ωB97M-V/SMD//B3LYP-D4 predicts that the transition state in the aqueous cleavage of the In-O bond of In(OH)2(H2O)-OSn(OH)3 (a cluster model of an oxide of In, Ga, Zn or Sn, such as IGZO or ITO) by acid hydrolysis with H3O⁺ (3 further explicit waters, etchant at 1 mol/L, hydrolysis; at this point: In-O breaks) has an In(central)–O(leaving) Wiberg index of 0.08, an IAO net charge q(In) of the central atom of 1.66 e and an IAO charge q(O) of the leaving atom of -0.87 e.
ωB97M-V/SMD//B3LYP-D4 predicts that In(OH)2(H2O)-OSn(OH)3 in water (prior to attack on the bond marked by the dash) has an In(central)–O(leaving) Wiberg index of 0.54, an IAO net charge q(In) of the central atom of 1.65 e, an IAO charge q(O) of the leaving atom of -1.06 e, a HOMO energy of -10.721 eV and an energy of the lowest unoccupied molecular orbital (which may be diffuse) of -0.364 eV.
ωB97M-V/SMD//B3LYP-D4 predicts that the first intermediate in the aqueous cleavage of the In-O bond of In(OH)2(H2O)-OGa(OH)2(H2O) (a cluster model of an oxide of In, Ga, Zn or Sn, such as IGZO or ITO) by oxalic acid (3 further explicit waters, etchant at 1 mol/L, a path on which the metal first binds the new group; at this point: with the bond whole and a new group other than water on the metal) has an In(central)–O(leaving) Wiberg index of 0.39, an IAO net charge q(In) of the central atom of 1.65 e and an IAO charge q(O) of the leaving atom of -0.84 e.
ωB97M-V/SMD//B3LYP-D4 gives the second intermediate in the aqueous cleavage of the In-O bond of In(OH)F(H2O)-OIn(OH)2(H2O) (a cluster model of In2O3) by H2O2 (keeping its O-O bond) (3 further explicit waters, etchant at 1 mol/L, a path on which the metal first binds the new group; at this point: with the bond whole and a new group other than water on the metal) an In(central)–O(leaving) Wiberg index of 0.40, an IAO net charge q(In) of the central atom of 1.59 e and an IAO charge q(O) of the leaving atom of -0.90 e.
ωB97M-V/SMD//B3LYP-D4 gives the third transition state in the aqueous cleavage of the In-O bond of In(OH)2(H2O)-OZn(OH)(H2O)2 (a cluster model of an oxide of In, Ga, Zn or Sn, such as IGZO or ITO) by HF (3 further explicit waters, etchant at 1 mol/L, a path on which the metal first binds the new group; at this point: In-O breaks) an In(central)–O(leaving) Wiberg index of 0.05, an IAO net charge q(In) of the central atom of 1.65 e and an IAO charge q(O) of the leaving atom of -0.85 e.
ωB97M-V/SMD//B3LYP-D4 predicts that the first intermediate in the aqueous cleavage of the In-O bond of In(OH)2(H2O)-OGa(OH)2(H2O) (a cluster model of an oxide of In, Ga, Zn or Sn, such as IGZO or ITO) by H2O2 (keeping its O-O bond) (3 further explicit waters, etchant at 1 mol/L, a path on which the metal first binds the new group; at this point: with the bond whole and a new group other than water on the metal) has an In(central)–O(leaving) Wiberg index of 0.34, an IAO net charge q(In) of the central atom of 1.57 e and an IAO charge q(O) of the leaving atom of -0.86 e.
ωB97M-V/SMD//B3LYP-D4 gives the second intermediate in the aqueous cleavage of the In-O bond of In(OH)2(H2O)-OSn(OH)3 (a cluster model of an oxide of In, Ga, Zn or Sn, such as IGZO or ITO) by H2O2 (keeping its O-O bond) (3 further explicit waters, etchant at 1 mol/L, a path on which the metal first binds the new group; at this point: with the bond whole and a new group other than water on the metal) an In(central)–O(leaving) Wiberg index of 0.35, an IAO net charge q(In) of the central atom of 1.56 e and an IAO charge q(O) of the leaving atom of -0.88 e.
ωB97M-V/SMD//B3LYP-D4 predicts that the intermediate in the aqueous cleavage of the In-O bond of In(OH)2(H2O)-OIn(OH)2(H2O) (a cluster model of In2O3) by NH3 (3 further explicit waters, etchant at 1 mol/L, a path on which the metal first binds the new group; at this point: with the bond whole and a new group other than water on the metal) has an In(central)–O(leaving) Wiberg index of 0.35, an IAO net charge q(In) of the central atom of 1.56 e, an IAO charge q(O) of the leaving atom of -0.91 e and a Wiberg bond order of the new In–N bond of 0.33.